Co2FeTi2 (space group Immm), ε = +2% along [001], all other strain components zero / DFT-PBEsol / mean nearest-neighbour distance: 2.331 Å / shortest bond length from Fe to its first coordination sphere: 2.296 Å / distance from iron to the furthest atom in its first coordination sphere: 2.296 Å
Mo3Ta4 (space group I4/mmm), ε = +2% along [100], all other strain components zero / DFT-r2SCAN / mean nearest-neighbour distance: 2.792 Å / shortest bond length from Mo to its first coordination sphere: 2.779 Å / distance from molybdenum to the furthest atom in its first coordination sphere: 2.822 Å
Hf3Sn2Ta (space group P-3m1), fixed Ti3TaSn2 cell / DFT-r2SCAN / mean nearest-neighbour distance: 2.785 Å / mean bond length between the Hf site and its 14 nearest neighbours: 3.070 Å
AgPb2PdPt4 (space group C2/m), fixed Pt4AgPdGe2 cell / DFT-PBEsol / mean nearest-neighbour distance: 2.722 Å / mean bond length between the Pb site and its 12 nearest neighbours: 2.782 Å
C3Hf2Ru2 (space group C2/m), ε = +2.25% along [001], all other strain components zero / DFT-r2SCAN / mean nearest-neighbour distance: 2.130 Å / shortest bond length from Hf to its first coordination sphere: 2.282 Å / distance from hafnium to the furthest atom in its first coordination sphere: 2.314 Å
O7Si2Ti2 (space group C2/m) / DFT-PBEsol (remark: doubtful) / mean nearest-neighbour distance: 1.709 Å
CGe3Pb2 (space group Cm), fixed Sn2Ge3C cell / DFT-r2SCAN / mean nearest-neighbour distance: 2.215 Å / average Pb-site bond length (first coordination sphere): 2.310 Å
AsCu3S4 (space group P-43m), ε = +3% along [001], all other strain components zero / DFT-r2SCAN / mean nearest-neighbour distance: 2.295 Å / shortest bond length from S to its first coordination sphere: 2.289 Å / distance from sulfur to the furthest atom in its first coordination sphere: 2.319 Å